Q: What does HSE06-D3(BJ)//r²SCAN+rVV10 with a ωB97M-V cluster correction give for the reaction Si-H* + AlMe2(OiPr) → Si-AlMe(OiPr)* + CH4 (ligand exchange on a hydrogen-ended surface) on hydrogen-terminated Si(111) surface with one H atom bonded to each topmost Si (1.15 nm² cell) (remark: not checked against measurements)?
A: The activation barrier (from the adsorbed state) is 1.49 eV, the transition-state energy (relative to the separated reactants) is 0.91 eV, the reverse barrier (from the adsorbed products) is 1.79 eV and the overall barrier (largest rise from any state to a later one, desorption included) is 1.49 eV.

Q: What does PBEsol ΔSCF on r²SCAN+rVV10 geometries give for a surface Ru atom (bonded to 9 Ru, and to Cl of the adsorbate; level with the adsorbate-free surface's top heavy atom; one of 3 alike) beside reacted AlMeCl2 (split into CH3AlCl (on Ru) and Cl (on Ru)) on pristine Ru(0001) (coverage 0.99 per nm²) (remark: its lab check passed, but had no case like this; other products may be lower)?
A: The core-level Ru 3d5/2 binding energy (from the Fermi level, calibrated to one measured line) is 279.77 eV and the core-level Ru 3d5/2 binding-energy shift (relative to the substrate's own line) is -0.22 eV.

Q: What does rev-vdW-DF2 give for the vaporization of solid Nb4Cl16F4 to Nb4Cl16F4(g) (molecular crystal, space group P-1, 1 formula unit per primitive cell) (remark: this method missed its lab check on differences between like compounds; probably too high, as the crystal has no thermal expansion or disorder)?
A: The sublimation entropy at 298 K and 1 bar is 237 J/(mol K).

Task: estimate the r²SCAN-D4/SMD//B3LYP-D4 result for H3PO4-induced splitting of Si(OSiH3)2(OH)-OSiH3 (SiO2 model cluster) at its Si–O bond under aqueous conditions (3 further explicit waters, etchant at 1 mol/L, associative path) (remark: this method missed its lab check).
Answer: Gibbs energy of the reactant complex relative to the separated reactants (25 °C) 17.4 kJ/mol, Gibbs energy of the intermediate relative to the separated reactants (adduct, 25 °C) 72.6 kJ/mol, Gibbs energy of the second transition state relative to the separated reactants (Si-O breaks, 25 °C) 74.3 kJ/mol and Gibbs energy of the product complex relative to the separated reactants (25 °C) 26.4 kJ/mol

Q: What does optB88-vdW//rev-vdW-DF2 give for Ti(CH3)Cl2 on Si-terminated C54-TiSi2(111) (remark: the same calculation in rev-vdW-DF2 missed its lab check; a pose that displaces a surface atom is lower)?
A: The formation energy (against Ti(s), CH4(g), HCl(g) and H2(g)) is -2.90 eV.

Q: What does DD-r²SCAN give for a native oxygen interstitial (O(i)) in monoclinic hafnium oxide (net spin 0 μB at charge 0 and 1 μB at charge -1) (remark: a lower electronic state was found; one charge is never the lowest (negative U); the host also self-traps holes; such values missed their lab check)?
A: The vertical emission energy if radiative (hole capture at charge -1) is 0.17 eV.

Q: What does LDA give for a 4-layer stack of InSe in AbbA CaaC AbbA BaaB stacking (sites lettered from the bottom, anions in capitals) (remark: not checked against measurements)?
A: The lattice constant (fixed at the lone layer's) is 3.951 Å, the electrostatic potential step (vacuum above minus below) is -1.6 mV and the out-of-plane 2D polarization (positive upward) is -0.014 pC/m.

Q: What does r²SCAN+rVV10 give for HF adsorbed on bare GaSb(110) (coverage 0.63 per nm², intact)?
A: The net Bader charge on the adsorbate is -0.08 e and the vacuum level shift on adsorption is 0.03 eV.

Q: What does PBEsol give for the A step (close-packed, with a square microfacet) on the (111) surface of NiSi2 (fluorite structure, unreconstructed, terrace ending in a whole Si-Ni-Si layer, one layer high, from the vicinal (223) surface with terraces 15.4 Å wide, lowest-energy edge termination in PBEsol at midway chemical potentials, whose least coordinated atom is Si with 5 neighbours, stoichiometric, mean over the Ni atoms with 7 neighbours within 2.80 Å)?
A: The outward displacement from the bulk site (normal to the vicinal surface) is -0.02 Å, the mean change in its bond lengths from the bulk is -0.6 % and the centre of its occupied d states (relative to the Fermi level) is -3.23 eV.

Task: estimate the r²SCAN + Landauer transport result for the NiSi(010)/TiN(111)/NiSi(010) sandwich with MnP-type NiSi and 7 atomic planes of N-terminated rock-salt TiN (listed from the bottom up, matched at 4:15:4 surface cells, strained by up to 3.7%, each crystal's close-packed rows turned from the last one's by 5° then 5°) (remark: this method missed its lab check on sharp joins of pure metals; an idealized interface; may not be converged).
Answer: specific resistance 4.78 fΩ m², mean electron reflection probability 73.0 % and Landauer conductance per area 0.1528 ×10¹⁵ S/m²

Q: What does r²SCAN on HSE06 geometries give for an oxygen divacancy (VO–VO) in ordered Hf0.5Zr0.5O2 [Pc] (polar orthorhombic phase, Hf and Zr in alternate (001) planes, charge -1, spin 1/2, on the O site with 2 Hf and 2 Zr at a mean 2.19 Å and the O site with 2 Hf and 2 Zr at a mean 2.19 Å, about C1 symmetry, nucleus: Zr with 6 O at 2.09 to 2.33 Å, 3.44 Å from the atom with the most spin) (remark: this charge is never the stable one)?
A: The net spin on the atom (in its Voronoi cell) is 0.060 electrons.

Q: What does LAK ΔSCF on r²SCAN geometries give for amorphous InGaZnO4 (cooled at 270 K/ps) (defect-free) (remark: such values missed their lab check; a learned potential made the glass)?
A: The change in the mean binding-energy difference O 1s less In 3d (relative to crystalline In2O3, highest of 8 quenched samples) is 0.21 eV, the scatter (1σ) of the change in the mean binding-energy difference O 1s less In 3d (over 8 quenched samples) is 0.08 eV, the change in the mean binding-energy difference O 1s less Zn 2p (relative to crystalline ZnO, mean over 8 quenched samples) is -0.35 eV, the change in the mean binding-energy difference O 1s less Zn 2p (relative to crystalline ZnO, lowest of 8 quenched samples) is -0.60 eV, the change in the mean binding-energy difference O 1s less Zn 2p (relative to crystalline ZnO, highest of 8 quenched samples) is -0.28 eV and the scatter (1σ) of the change in the mean binding-energy difference O 1s less Zn 2p (over 8 quenched samples) is 0.11 eV.

Q: What does r²SCAN+rVV10 on rescaled rev-vdW-DF2 geometries give for substitutional Zn at a top-layer Si site of Ni/Si-terminated NiSi(111) (axes b < a < c) (remark: the same calculation in rev-vdW-DF2 missed its lab check on pure metals)?
A: The substitution energy (Zn taken from solid Zn, Si returned to solid Si) is 0.22 eV and the segregation energy (from the like site 4.9 Å deep, negative if this site is favored) is -0.43 eV.

Task: estimate the B2GP-PLYP-D3(BJ)//ωB97X-D3(BJ) result for gaseous Zn(OiPr) (name: isopropoxozinc) (remark: not checked against measurements; the ion is at best metastable).
Answer: adiabatic ionization energy 8.06 eV

Q: What does rev-vdW-DF2 give for an ordered monolayer of the sulfonic acid C4H10O3S (R-SO3H → RSO3* + H*, R = butyl, H* on a surface anion) on pristine anatase TiO2(101) (3.45 molecules per nm², 2 per cell) (remark: not checked against measurements)?
A: The reaction energy per molecule (from the uncoated surface and the gas, negative if favourable) is -2.03 eV and the reaction energy per area (from the uncoated surface and the gas, negative if favourable) is -7.0 eV/nm².

Q: What does r²SCAN+rVV10 give for a shorted capacitor of polar (Pca21) Hf0.5Zr0.5O2 (001) between Ti-ended TiN(111) electrodes (8 cation planes thick, ordered alloy, rock-salt TiN strained to fit the film, abrupt single-domain model, polarization counted from cubic fluorite, with 1/6 O added for each outermost cation at its top interface, polarized away from the top interface, at the interface that the polarization points toward) (remark: not checked against measurements; the film became distorted at an interface; the film reconstructed here)?
A: The areal density of contacts from the film's Zr to the electrode's Ti is 13.9 per nm², the shortest length of contacts from the film's Zr to the electrode's Ti is 2.88 Å and the mean length of contacts from the film's Zr to the electrode's Ti is 3.37 Å.

Task: estimate the r²SCAN-D4/SMD//B3LYP-D4 with 12 explicit outer waters result for the loss of H⁺ from C3H4O4 to give C3H3O4⁻ in water (ligand, in any protonation state: malonate) (remark: the method's mean absolute error on like measurements is 2.0 log units; a structure keeps a stray imaginary mode).
Answer: pKa at 25 °C 1.0

Q: What does CCSD(T)//ωB97X-D3(BJ) give for the gas-phase reaction e + TiI4 → TiI3 + I⁺ + 2e (remark: not checked against measurements; some of this molecule's thresholds have a large triples correction; includes a large, rough spin-orbit shift)?
A: The thermochemical threshold energy at 0 K is 12.87 eV.

Task: estimate the PBEsol on r²SCAN+rVV10 geometries result for a hexagonal wurtzite Al0.67Sc0.33N(0001) slab between the Al-terminated (001) surfaces of two CoAl electrodes shorted together (8 cation planes thick, ordered alloy with zigzag chains of the rarer cation, CsCl-type CoAl strained to fit the film, abrupt single-domain model) (remark: not checked against measurements; sensitive to spin).
Answer: out-of-plane electric field in the film (negative if it opposes the polarization) 4.6 MV/cm

Q: What does ωB97M-V/C-PCM//B3LYP-D4 give for the aqueous oxidation of the Si-H bond of SiH(SiH3)2-H (a cluster model of silicon) by H2O2 with H3O⁺ (3 further explicit waters, etchant at 1 mol/L, its parts already together, one-step oxidation) (remark: this method missed its lab check; probably too high, as this functional overestimates saddles with a long O-O bond)?
A: The Gibbs energy of the transition state relative to the separated reactants (Si-O forms, H-O forms, Si-H breaks, O-O breaks and 2 H transfers, 25 °C) is 140.4 kJ/mol.

Q: What does r²SCAN-D4//ωB97X-D3(BJ) give for the gas-phase ion-pair formation e⁻ + SiMeI2 → SiMeI⁺ + I⁻ + e⁻ (remark: not checked against measurements)?
A: The thermochemical threshold energy at 0 K is 7.24 eV.

Task: estimate the RPBE ΔSCF on r²SCAN+rVV10 geometries result for a surface Ru atom (bonded to H, 6 Al and 4 Ru, and to C of the adsorbate; 0.1 Å above the adsorbate-free surface's top heavy atom) beside reacted SiMe3F (split into C2H6FSi (on Ru) and CH3 (on Ru)) on pristine RuAl(110) (coverage 1.00 per nm²) (remark: its lab check passed, but had no case like this; other products may be lower).
Answer: core-level Ru 3d5/2 binding-energy shift (relative to the substrate's own line) 0.17 eV

Q: What does r²SCAN + transition-state theory with a kT/h prefactor give for ordinary Zn–O bond in the vicinity of the interface of amorphous HfO2 on amorphous InGaZn4O7 (1.9 Å into the amorphous InGaZn4O7 from interface 2, total charge 0, reaction: among the atoms of Zn-O + HF, a step that breaks Zn-O, Zn-F, O-Hf, Hf-O and O-H and forms Zn-F, O-Hf, O-H and Hf-O) (remark: one path at one site in one model; a more direct path may be much lower; may include a change elsewhere in the stack; an end point may not be fully relaxed; not checked against measurements)?
A: The log10 of the zero-point-corrected forward rate per second (at 125 °C) is -2.3, the log10 of the zero-point-corrected forward rate per second (at 400 °C) is 4.1, the log10 of the zero-point-corrected reverse rate per second (at 125 °C) is 2.8 and the log10 of the zero-point-corrected reverse rate per second (at 400 °C) is 7.2.

Q: What does PBEsol + dilute-defect thermodynamics give for Cu vacancy in Cu2Al3 [P-3m1] (remark: not checked against measurements)?
A: The effective formation energy at low temperature (stoichiometric crystal) is 0.25 eV.

Task: estimate the PBEsol result for carbon-site aluminum (AlC) in 4H-silicon carbide (4H polytype, hexagonal (h) C site, charge -1) (remark: from a small supercell, whose images affect the defect strongly).
Answer: on-site force constant of Al (softest direction) 21.9 eV/Å², on-site force constant of Al (intermediate direction) 22.7 eV/Å² and on-site force constant of Al (stiffest direction) 22.7 eV/Å²

Q: What does DLPNO-CCSD(T)/CBS//B3LYP-D4 plus ωB97M-V/SMD solvation give for HCl-induced splitting of Ga(OH)2(H2O)-AsH2 (GaAs model cluster) at its Ga–As bond under aqueous conditions (3 further explicit waters, etchant at 1 mol/L, its parts already together, direct path with no adduct) (remark: this method missed its lab check; the change with temperature is unreliable; a lower path may exist; the metal has fewer neighbors than in many solids, so may react far more easily than its film; the metal may hold too few waters; ωB97M-V's barriers on metals are below measured ones)?
A: The log10 of the Eyring rate per bond in s⁻¹ (80 °C, 1 mol/L of preassociated etchant) is -0.3.

Q: What does scalar-relativistic LDA give for the silver–tellurium neutral-atom pair in isolation (lowest electronic state found, relative to the separate atoms) (remark: not checked against measurements)?
A: The interaction energy (1.4 Å apart) is 43.75 eV, the interaction energy (1.5 Å apart) is 27.11 eV, the interaction energy (1.6 Å apart) is 16.34 eV, the interaction energy (1.8 Å apart) is 4.721 eV, the interaction energy (2 Å apart) is -0.202 eV and the interaction energy (2.2 Å apart) is -2.144 eV.

Q: What does ωB97M-V/SMD//B3LYP-D4 give for the fourth transition state in the aqueous cleavage of the In-As bond of In(OH)2(H2O)-AsH2 (a cluster model of InAs) by acetic acid (3 further explicit waters, etchant at 1 mol/L, a path on which the metal first binds the new group; at this point: In-As breaks) (remark: the vibrations don't confirm a saddle)?
A: The In-As Wiberg bond order (bond to the leaving group) is 0.10, the intrinsic atomic orbital charge on the central In is 1.56 e and the intrinsic atomic orbital charge on the leaving As is 0.14 e.

Q: What does scalar-relativistic r²SCAN give for the krypton–silver neutral-atom pair in isolation (lowest electronic state found, spin-unrestricted)?
A: The expectation value of S² (1.3 Å apart) is 0.75, the expectation value of S² (1.4 Å apart) is 0.75, the expectation value of S² (1.5 Å apart) is 0.75, the expectation value of S² (1.6 Å apart) is 0.75, the expectation value of S² (1.8 Å apart) is 0.75 and the expectation value of S² (2 Å apart) is 0.75.

Q: What does HSE06 give for Al substituting for Ga together with added F near the amorphous SiO2/amorphous InGaZnO4 interface (structural model 2) (2.3 Å into the amorphous InGaZnO4 from interface 1) (remark: one site in one model; includes a wider rearrangement of the stack; its depth differs with its charge; this method missed its lab check)?
A: The transition level above valence band of amorphous InGaZnO4 (+2/+1) is 1.09 eV.

Task: estimate the ωB97M-V//ωB97X-D3(BJ) result for the gas-phase dissociation SnH2Et2⁻ → SnH2Et⁻ + C2H5 (remark: not checked against measurements; the ion is at best metastable).
Answer: dissociation energy at 0 K 0.34 eV

Q: What does DD-RSH-CAM give for Mn on Ga's site in α-Ga2O3 [R-3c] (remark: less sure for a partly filled d or f shell; the carriers may be the host's own; a charge may not be stable; the host's gap may be too wide; this method missed its lab check)?
A: The transition level above valence band (+4/+3) is 0.57 eV and the transition level below conduction band (+4/+3) is 5.34 eV.